Task: estimate the r²SCAN+SOC result for an In atom occupying a Ge lattice site in α-GeTe (1 out of 27) (remark: doubtful: it includes the strain energy of another functional's geometry).
Answer: substitutional energy -0.55 eV

Task: estimate the r2SCAN meta-GGA result for a Ti atom occupying an Al lattice site in 2H-CuAlO2 [P63/mmc] (1 out of 18) (remark: doubtful: the run may have ended in a false, metastable or unconverged electronic or spin state).
Answer: substitutional energy 1.39 eV

Q: What does r²SCAN+D3(BJ) give for N substituting for O (site 1 of 3) in USeO5 [P21/m] (1 in 20)?
A: The substitutional energy is 4.50 eV.

Q: What does r2SCAN meta-GGA give for I substituting for Se (site 2 of 3) in Pb7S4Se3 [P1] (1 in 6) (remark: doubtful: it includes the strain energy of another functional's geometry)?
A: The substitutional energy is 1.25 eV.

Q: What does DFT (PBEsol) give for Au substituting for Pb (site 3 of 3) in Pb3Hf2SnO9 [P3m1] (1 in 9)?
A: The substitutional energy is 4.28 eV.

Task: estimate the DFT (PBEsol) result for a Ga atom occupying a Co lattice site (next to 4 Co, 6 Fe and 4 Ni) in Fe3Co3Ni [P1] (1 out of 12).
Answer: substitutional energy -0.74 eV

Task: estimate the DFT (PBEsol) result for a Ga atom occupying an Al lattice site in Sc2ZnAl2 [P4/mbm] (1 out of 16).
Answer: substitutional energy -0.44 eV

Q: What does HSE06 hybrid DFT give for an Au atom occupying a Sb lattice site in SnSb2Te4 [R-3m] (1 out of 8) (remark: doubtful: it includes the strain energy of another functional's geometry)?
A: The substitutional energy is 0.92 eV.

Q: What does SevenNet-l3i5 (machine-learned potential) give for a Sc atom occupying a Ti lattice site in TiTaCr4 [F-43m] (1 out of 4)?
A: The substitutional energy is 0.53 eV.

Task: estimate the DFT-LDA result for a P atom occupying a S lattice site (next to 4 Cd) in Cd3HgS4 [P-4m2] (1 out of 16) (remark: doubtful: it includes the strain energy of another functional's geometry).
Answer: substitutional energy 2.36 eV

Task: estimate the r²SCAN+D4 result for a Si atom occupying a B lattice site (site 6 of 6) in B6As5Sb [Pm] (1 out of 24) (remark: doubtful: it includes the strain energy of another functional's geometry).
Answer: substitutional energy 1.91 eV

Q: What does DFT (PBEsol) give for a Fe atom occupying a Rh lattice site in ScRhCu2 [P4/mmm] (1 out of 8) (remark: doubtful)?
A: The substitutional energy is 1.81 eV.

Task: estimate the HSE06 hybrid DFT result for a Pb atom occupying an In lattice site (site 1 of 2) in Y9In3O2 [P-3m1] (1 out of 6).
Answer: substitutional energy 0.18 eV

Q: What does mBEEF give for a S atom occupying an O lattice site (site 2 of 8) in W3AlO8 [P-1] (1 out of 32) (remark: doubtful: it includes the strain energy of another functional's geometry)?
A: The substitutional energy is 4.65 eV.

Q: What does r2SCAN meta-GGA give for a Sb atom occupying a S lattice site (site 1 of 2) in YCuS2 [P212121] (1 out of 16)?
A: The substitutional energy is 3.56 eV.

Task: estimate the r2SCAN meta-GGA result for a Ni atom occupying a Pd lattice site in Sc4Pd2AuIn [R-3m] (1 out of 8).
Answer: substitutional energy 1.08 eV

Q: What does PET-OMAD-S (machine-learned potential) give for Al substituting for Sc in delafossite ScCuO2 [R-3m] (1 in 7)?
A: The substitutional energy is 1.62 eV.

Q: What does r2SCAN meta-GGA give for a Na atom occupying a Hf lattice site (6-fold site) in Hf3Si2 [P4/mbm] (1 out of 18)?
A: The substitutional energy is 3.22 eV.

Task: estimate the r²SCAN+rVV10 result for a Zr atom occupying an Ag lattice site in Ag2CO3 [P21/m] (1 out of 12).
Answer: substitutional energy -3.05 eV

Q: What does PBEsol+D3 give for a Ga atom occupying a Si lattice site (next to 1 C) in Si6CGe5 [C222] (1 out of 12) (remark: doubtful: it includes the strain energy of another functional's geometry)?
A: The substitutional energy is 0.08 eV.

Task: estimate the r²SCAN+rVV10+SOC result for an I atom occupying a Se lattice site (next to 1 In) in YInSe3 [R3m] (1 out of 21) (remark: doubtful: it includes the strain energy of another functional's geometry).
Answer: substitutional energy 0.32 eV

Task: estimate the SCAN+rVV10 result for a Sn atom occupying a Bi lattice site in Sr3Bi2Se6 [R-3m] (1 out of 6) (remark: doubtful: it includes the strain energy of another functional's geometry).
Answer: substitutional energy 0.35 eV

Task: estimate the r²SCAN+D3(BJ) result for Ga substituting for Sn (next to 3 S and 3 Se) in Sn2GeS2Se4 [P3m1] (1 in 8).
Answer: substitutional energy 0.59 eV

Task: estimate the PET-MAD-S 1.6 (machine-learned potential) result for a Ge atom occupying an Al lattice site in CaAu8Al4 [C2/m] (1 out of 8).
Answer: substitutional energy 1.37 eV